Calculated properties

[DFT (LDA)] TiZr₂Pb₂BaO₉ (P3m1, no. 156) (remark: doubtful: it includes the strain energy of another functional's geometry): ΔE_mix vs. P3m1 Pb₃Zr₂TiO₉ and P3m1 Ba₃Zr₂TiO₉ = 8.785 meV/atom